First-principles data

Task: estimate the sX-LDA result for AlNF (space group C2/m).
Answer: calculated band gap 0.35 eV

Q: What does HSE06 give for Ba5Sb2OTe (space group P4/mmm) (on the lattice of Ba5Sb2OSe)?
A: The calculated band gap is 1.05 eV.

Task: estimate the HSEsol result for GeC (space group P63/mmc) (-1.2% uniaxial strain along [0001]).
Answer: calculated band gap 0.90 eV

Task: estimate the r2SCAN+rVV10 result for hexagonal tungsten telluride (WTe2) (space group P-6m2, No. 187) (biaxially strained by -1.5% in the (0001) plane, cell otherwise fixed).
Answer: calculated band gap 1.03 eV
In experiments on WTe2 (1T'), the band gap is 0.06 eV (monolayer, film, epitaxial, approximate, spin-orbit gap, STS and ARPES).

Q: What does HSE06 give for Fe2Ga3 (space group P-3m1)?
A: The calculated band gap is 0.00 eV.

Q: What does GW (G0W0 from HSE06) give for AgBC4As4 (space group P-43m)?
A: The calculated band gap is 4.95 eV.

Q: What does HSE06+D3(BJ) give for monoclinic ScBN2 (space group P21/m, No. 11)?
A: The calculated band gap is 0.00 eV.

Task: estimate the B3PW91 result for monoclinic Si2H2Cl4 (space group P21/c, No. 14) (in the unit cell of Ge2H2Cl4).
Answer: calculated band gap 6.17 eV

Q: What does HSEsol give for orthorhombic Gd2B3C2 (space group Cmmm, No. 65) (+0.75% strain applied along the [001] axis)?
A: The calculated band gap is 0.00 eV.

Task: estimate the LDA result for tetragonal TaMo7 (space group P4/mmm, No. 123) (-2.4% strain applied along the [110] axis).
Answer: calculated band gap 0.00 eV

Task: estimate the PBEsol+D3 result for CdGa4Bi4Se (space group R3m).
Answer: calculated band gap 0.00 eV

Task: estimate the HSE06 result for chalcopyrite zinc tin phosphide.
Answer: calculated band gap 1.73 eV
When it is measured, the band gap is 1.45 eV (chalcopyrite, 300 K, direct, undoped).